First-principles data

At the DFT-PBEsol level, TaN (tantalum mononitride) (P-6m2, No. 187) (WC-type, (10-10)[0001] shear, other stress components relaxed) (remark: the same calculation in r2SCAN missed its lab check) shows a τ<sub>ideal</sub> (true shear stress, first peak) of 27.1 GPa.
According to transition-state theory on r2SCAN+rVV10, the reaction [C4H9S]* + MoO2(acac)2 → acac* + [C4H9S]MoO2(acac) (MoO2(acac)2 = bis(acetylacetonato)dioxomolybdenum) at a full inhibitor layer of butanethiol (bound by BuSH → C4H9S* + ½ H2; 5.9 per nm²) on bare Mo(110) (1.54 nm² cell, gas at 10 Pa) (remark: not checked against measurements; a structure isn't fully relaxed; from a constrained structure, not a true saddle; its electronic state is in doubt; with estimated vibrations) has a log10 of the pre-exponential factor for the reaction from the adsorbed state in s⁻¹ at 250 °C of 9.4 and a log10 of the surface reaction rate constant relative to the adsorbed state, k in s⁻¹, T = 250 °C of -52.1.
At the PBE0-D3(BJ)/SMD//B3LYP-D4 level, the aqueous cleavage of the Si-H bond of Si(SiH3)(CH3)(OH)-H (a cluster model of silicon with carbon) by HF (3 additional explicit water molecules, 1 M etchant, associative mechanism) (remark: this method missed its lab check; in ωB97M-V/SMD it lies below a neighboring minimum, so is no barrier from that side) shows a free energy of activation from the separated reactants to the first transition state at 25 °C (Si–F bond formation with 2 hydrogen transfers) of 68.8 kJ mol⁻¹.
According to PBEsol on r2SCAN+rVV10 geometries, (Nd, Ta) co-doped rutile TiO<sub>2</sub> with 1 Nd and 1 Ta on Ti sites in 8 formula units (energetically most favorable arrangement found, stress-free (P1), referred to the ideal rutile cell with a ≤ b) (remark: not checked against measurements; functionals give different forms of the rutile cell) has a mean Z*<sub>aa</sub>(Ti) of 5.48 e, an average Ti Born charge Z* parallel to b of 5.38 e, an average Born effective charge of Ti along the c axis of 6.59 e, a mean Z*<sub>aa</sub>(Nd) of 4.21 e, an average Nd Born charge Z* parallel to b of 4.23 e and an average Born effective charge of Nd along the c axis of 5.30 e.
According to rev-vdW-DF2, the W(C<sub>2</sub>H<sub>4</sub>)F<sub>5</sub> adsorbate on W(110) (remark: a bond is so stretched that an adsorbate may be little more than its pieces) has a longest tungsten-fluorine bond length in the adsorbate of 2.10 Å.
According to RPBE//rev-vdW-DF2, CH<sub>3</sub>CH<sub>2</sub>CHC(ads) on NbSi<sub>2</sub>(10-12) with Si termination (remark: the same calculation in rev-vdW-DF2 missed its lab check) has a reaction energy of formation from gaseous CH<sub>4</sub> and gaseous H<sub>2</sub> of 4.15 eV.
At the RPBE on rescaled rev-vdW-DF2 geometries level, substitutional H at the Si site 2.5 Å below the Ni/Si-terminated NiSi(111) surface (axes b < a < c, H sits at the side of the vacancy, whose formation is included) (remark: the same calculation in rev-vdW-DF2 missed its lab check on pure metals) shows a substitution energy (H taken from gaseous ½ H2, Si returned to solid Si) of 1.81 eV and an energy change on moving the impurity to this site from an equivalent site 4.9 Å below the surface of 0.20 eV.
At the HSE06 on r2SCAN+rVV10 geometries level, paired La_Hf and V_O at the 180° DW on (010) in o-Hf<sub>0.5</sub>Zr<sub>0.5</sub>O<sub>2</sub> (Pca2_1) (with the tetragonal pattern reversed and the polar layers in register, which is locally Pbca, cations ordered in planes that alternate along c, charge +1, defect at (0, 0, 0) and (-0.25, -0.25, 0.25) of the non-polar parent's cell, 3-fold O site, one defect per 53 Å² of wall) (remark: not checked against measurements; uncorrected for its images' field, which can attract the wall; the defect changes its form as the wall passes) shows a defect energy offset between the two domains, magnitude of 0.001 eV.
At the DFT-r2SCAN level, polar orthorhombic (Pca21) HfO2 with Si on 6.25% of the cation sites, with the dopants filling adjacent cation planes in turn, normal to the polar phase's c axis (stress-free, Hf30Si2O64 cell, single domain, axis 1 the long one and 3 along the polarization as counted from fluorite) (remark: not checked against measurements) shows a stiffness tensor element c<sub>11</sub> of 298 GPa, a stiffness tensor element c<sub>22</sub> of 386 GPa, a stiffness tensor element c<sub>33</sub> of 393 GPa, a stiffness tensor element c<sub>23</sub> of 129 GPa, a stiffness tensor element c<sub>13</sub> of 88 GPa and a stiffness tensor element c<sub>12</sub> of 118 GPa.
At the PBEsol at r2SCAN's lattice level, H<sub>i</sub>-Ti<sub>Hf</sub> in HfSiO<sub>4</sub> (hafnium orthosilicate) (I4<sub>1</sub>/amd, No. 141) (charge +1, C1 symmetry, local vibrational mode: the highest of 4, mainly a stretch of O-H) shows a mode frequency (harmonic) of 3097 cm-1.
According to PBE0-D3(BJ)//ωB97X-D3(BJ), gaseous ZrCpBr (name: bromo(cyclopentadienyl)zirconium) (remark: the singlet is spin-contaminated, so the true gap is probably about twice this) has a ΔE(triplet → singlet) excluding zero-point energy of 0.15 eV.
According to HSE06 on r2SCAN geometries, an O atom (bonded to 2 In and 2 Zn; to 1 In, 1 Ga and 2 Zn without the defect; 2.52 Å from the defect) at interstitial H (charge -1; as H on metal; nearest metals Ga at 1.5 Å, In at 2.3 Å, Zn at 2.5 Å, Zn at 2.5 Å and Zn at 3.1 Å) in In-Ga-Zn oxide (amorphous, 1:1:4 metal atomic ratio) (remark: such values missed their lab check; a learned potential made the glass; usually not the lowest form at this charge; includes a lasting rearrangement of the glass) has a ¹⁷O quadrupole coupling C_Q (eQV_zz/h) of 1.93 MHz.
According to transition-state theory on r2SCAN+rVV10, the reaction [C5H14NSi]* + Ru(EtCp)(dmpd) → dmpd* + [C5H14NSi]Ru(EtCp)* (Ru(EtCp)(dmpd) = (2,4-dimethylpentadienyl)(ethylcyclopentadienyl)ruthenium) at a full inhibitor layer of (dimethylamino)trimethylsilane (bound by SiMe3(NMe2) → SiC5H14N* + ½ H2; 1.9 per nm²) on pristine Ru(0001) (lateral cell area 1.57 nm², under 10 Pa of gas) (remark: not checked against measurements; from a constrained structure, not a true saddle; with estimated vibrations) has a log10 of the pre-exponential factor for the reaction from the adsorbed state in s⁻¹ at 250 °C of 14.0 and a log10 of the surface reaction rate constant relative to the adsorbed state, k in s⁻¹, T = 250 °C of -29.3.
At the HSE06 on r2SCAN geometries level, a Zn atom (bonded to 5 O at 1.97 to 2.15 Å) in In-Ga-Zn oxide (amorphous, 1:3:6 metal atomic ratio) (melt-quench model no. 2, without defects) (remark: such values missed their lab check; a learned potential made the glass) shows a C_Q(⁶⁷Zn) of 15.1 MHz.
According to rev-vdW-DF2, SiH<sub>3</sub>SiH<sub>2</sub>SiH<sub>2</sub> adsorbed on the Br-precovered Si-terminated C54-TiSi<sub>2</sub>(111) surface (8.8 Br/nm²) (lateral cell area: 1.36 nm²) (remark: this method missed its lab check on clean surfaces; the surface itself rearranges; the layer rearranges into a higher form than its reference, and a lower one may exist; the layer has a lower arrangement that the search missed; the search may have missed a lower arrangement of the layer; may include a further rebuilding of the surface; the layer is metastable) has a reaction energy of formation from gaseous SiH<sub>4</sub> and gaseous H<sub>2</sub> of 0.06 eV and an E<sub>ads</sub> − E<sub>ads</sub>(clean surface), positive if weaker of 0.86 eV.
At the r2SCAN ΔSCF on r2SCAN+rVV10 geometries level, a Cl atom (in Cl3Hf; bonded to Hf; one of 3 alike) of the adsorbed product of the step O-H* + HfCl4 → O-HfCl3* + HCl on amorphous SiO<sub>2</sub> with 4.1 OH groups/nm² (areal coverage of 0.69 per square nanometer) (remark: not checked against measurements; one small patch, and a learned potential made the glass; the surface is metastable, as it has a lower form; the product may have lower forms) shows a Cl 2p3/2 core-level shift (CLS) from the line of Cl bound to Hf in gas-phase HfCl<sub>4</sub> of -1.22 eV, an initial-state term of ΔE<sub>B</sub>(Cl 2p3/2) relative to Cl attached to Hf in HfCl<sub>4</sub> gas of -0.68 eV and a final-state relaxation contribution to the Cl 2p3/2 chemical shift from chlorine bonded to hafnium in the free HfCl<sub>4</sub> molecule of -0.54 eV.
At the r2SCAN + T-matrix and Boltzmann transport level, Na<sub>Ga</sub> in zinc-blende gallium(III) phosphide (1×10²⁰ cm⁻³ of defects in the -2 charge state, neglecting phonon-carrier scattering) (remark: this method missed its lab check on dopants that give free carriers) shows a κ<sub>lat</sub> at 300 K with the defects modeled as pure mass disorder of 76.2 W/(m K).
According to r2SCAN+rVV10, a free-standing (100) film of 6 cation layers cut from non-polar orthorhombic (Pbcn) Hf0.5Zr0.5O2 (indexed on a 4.9 × 5.7 × 5.2 Å cell, Hf and Zr in alternate planes, at -1.5% biaxial strain, bare) (remark: not checked against measurements; it may have no barrier to the lower form; only metastable) has a magnitude of the in-plane cation–anion polar displacement at the film center of 0.070 Å and an out-of-plane cation–anion polar displacement magnitude δ<sub>⊥</sub> at the film center of 0.017 Å.
According to B2GP-PLYP-D3(BJ)//ωB97X-D3(BJ), gaseous FeOCl (name: chlorooxoiron) (remark: not checked against measurements) has a first VDE of the corresponding monoanion of 2.53 eV.
At the HSE06 ΔSCF level, an O atom (bonded to 2 Si at 1.59 to 1.77 Å with an angle of 157°; 3.6 Å from the defect's centre; 1.9 Å into the amorphous SiO2 from the interface) at an O dangling bond (backed by one Si) (charge -1; 2.6 Å into the amorphous SiO2 from the interface) in a stack of Si(001)–SiO<sub>2</sub> interface model 2 (remark: atoms' shifts narrowly missed their lab check; one small model of the interface) shows a ΔE<sub>B</sub>(O 1s) referenced to the average line position inside the a-SiO<sub>2</sub> layer without the defect of -2.32 eV.
According to r2SCAN+rVV10, the band of the Si-H stretch of SiH bonded to three Si (2 modes per cell) at the reacting site before the step BH3(g) + H* → BH2* + H2(g) (at a surface Si atom) on Si(001)(2×1)-H (A<sub>cell</sub> = 2.4 nm²) (remark: not checked against measurements; this method's intensities are noisy on Si and Ge, and weak ones by twofold or more) has an I<sub>IR</sub> per cell (E ⊥ surface) of 34 km/mol.
According to PBEsol + Landauer transport, the fcc Ir(111)/Cl/fcc Ir(111) junction with 12.1 Cl atoms per nm² (layers from bottom to top, close-packed rows in parallel, the two leads related by a twin) (remark: the same calculation in r2SCAN missed its lab check on sharp joins of pure metals; an idealized interface; tunneling, so only an order of magnitude) has an AR of 73.5 fΩ m², an average electron reflection coefficient of 99.3 % and an areal Landauer conductance of 0.01352 ×10¹⁵ S/m².
According to DFT-HSE06, wurtzite AlN doped with 45.8% Sc on the cation sites (stress-free, Al<sub>26</sub>Sc<sub>22</sub>N<sub>48</sub> SQS supercell, one configuration) has a cell parameter a of 3.339 Å and a lattice parameter c of 4.934 Å.
According to LAK on r2SCAN geometries, an In atom (bonded to 5 O; 3.89 Å from the defect) at an O vacancy holding one H (charge -1; as H on metal; the missing O was bonded to 4 In; nearest metals In at 2.0 Å, In at 2.1 Å, In at 2.2 Å, In at 2.8 Å and Ga at 3.3 Å) in amorphous In-Ga oxide (In:Ga = 1:2) (remark: such values missed their lab check, which had only other elements; a learned potential made the glass; metals trap two of the electrons, and in HSE06 such forms are almost never as stable as charge +1) has a C_Q(¹¹⁵In) of -135 MHz.
According to HSE06 on r2SCAN geometries, an O atom (bonded to 4 In at 2.12 to 2.25 Å) in am-In<sub>2</sub>O<sub>3</sub> (melt-quench model no. 1, without defects) (remark: such values missed their lab check; a learned potential made the glass) has a ¹⁷O quadrupole coupling C_Q (eQV_zz/h) of -2.58 MHz.
According to PBE0-D3(BJ), gaseous RuCp(dmpd) (dmpd: 2,4-dimethylpentadienyl) has a smallest Ru-C interatomic distance, central atom to ligand of 2.146 Å, an upper end of the range of central Ru to ligand C distances of 2.238 Å, a partial charge on the central Ru from IAO population analysis of 0.66 e and a q<sub>Bader</sub>(Ru), central atom of 0.68 e.
According to PBE0-D3(BJ)//ωB97X-D3(BJ), dissociative electron attachment to gas-phase CdH yielding H⁻ and Cd (remark: not checked against measurements) has a thermodynamic threshold (T = 0 K) of 0.18 eV.
At the transition-state theory on rev-vdW-DF2 on r2SCAN+rVV10 geometries level, a lone Ne atom on a substrate-free monolayer of hexagonal BN with one vacant B site (remark: not checked against measurements; rough, by a factor of ten or more; no tunnelling) shows a per-pore rate of crossing the membrane barrier as log₁₀(r/s⁻¹), from the free gas at 25 °C and 1 bar of -47.0 and a per-pore rate of crossing the membrane barrier as log₁₀(r/s⁻¹), from the free gas at 400 °C and 1 bar of -17.5.
According to r2SCAN ΔSCF, an O atom (neighbours Ga at 1.83 Å (which has 4 O), Zn at 1.93 Å (3 O), Zn at 2.01 Å (4 O); 3.04 Å from the defect) at interstitial H (charge -1; as H on metal; nearest metals Zn at 1.7 Å, Zn at 1.7 Å, Ga at 2.8 Å, Zn at 3.4 Å and Ga at 3.5 Å) in am-InGaZnO<sub>4</sub> (remark: not checked against measurements; a learned potential made the glass; usually not the lowest form at this charge; includes a lasting rearrangement of the glass; without the cell's charged background, about 0.2 eV higher per unit of positive charge) has an oxygen 1s core-level binding energy minus its mean value in the film without defects of -0.30 eV.
According to PBE0-D3(BJ)//ωB97X-D3(BJ), H⁺ fragment ion production via e⁻ + B(O)H → BO + H⁺ + 2e⁻ in the gas phase (remark: not checked against measurements) has a thermodynamic threshold (T = 0 K) of 18.27 eV.
According to r2SCAN+rVV10, a 6-atom Ni cluster on TiN(111), with a full layer of NH in the places of the next N (lowest flat-lying form) (remark: a lower flat form between the capping groups may have been missed; an idealized termination) has a min. d(Ni–Ni), intracluster of 2.22 Å, a nearest-neighbor distance to a surface H atom of 2.15 Å, a sum of the Bader charges of the cluster atoms of -0.30 e, a μ<sub>spin</sub>(cluster), Hirshfeld of 5.1 μ_B and an E<sub>adh</sub> (vs. isolated cluster at its as-adsorbed geometry, positive if bound) of 1.62 eV.
According to one-shot HSE06 on r2SCAN+rVV10 orbitals and geometries, a free-standing (110) film of 8 cation layers cut from polar orthorhombic (Pca21) ZrO2 (polar axis c, with 2 × (O replaced by 2 F) on each face per 37 Å² cell) (remark: not checked against measurements; the k-mesh can miss a band edge) has a bulk-referenced electron affinity (average of the two surfaces) of 4.63 eV.